DFT results

Formula & Space group & Case & Functional & Remark & Formation energy [eV] \\
\hline
Y6FeIn2 & P-62m & neutral In-on-Y antisite (14-fold site), 27-atom cell, from the pure elements & MACE-MPA-0 (machine-learned potential) & - & -0.4 \\
ZrTi₂Pt₉ & P4/mmm & neutral Pt-on-Ti antisite defect (PtTi), 24-atom cell, from the pure elements & TM & doubtful: it includes the strain energy of another functional's geometry & 3.2 \\
PbSnSeTe & P2/m & neutral Pb-on-Sn antisite defect (PbSn), 32-atom cell, from the pure elements & OFR2 & doubtful: it includes the strain energy of another functional's geometry & -0.6 \\
Na2LiIrCl6 & R3 & neutral Ir vacancy, 40-atom cell, from the pure elements & PET-OMat-S (machine-learned potential) & - & 2.8 \\
YScIn₂N₄ & Cmmm & neutral O interstitial defect (Oᵢ), 32-atom cell, from the pure elements & MACE-MPA-0 (machine-learned potential) & - & 0.2 \\
RhAu₂Bi₄ & C2/m & neutral vacant Bi site (VBi) (site 1 of 3), 28-atom cell, from the pure elements & PBEsol & - & 1.5 \\
Y8GaTe4S3 & R-3m & neutral N interstitial, 32-atom cell, from the pure elements & HSE06 & doubtful: it includes the strain energy of another functional's geometry & -0.8 \\
RuCu₃Al₆ & P3m1 & neutral vacant Cu site (VCu) (site 3 of 3), 40-atom cell, from the pure elements & r2SCAN+rVV10+SOC & doubtful: it includes the strain energy of another functional's geometry & 1.6 \\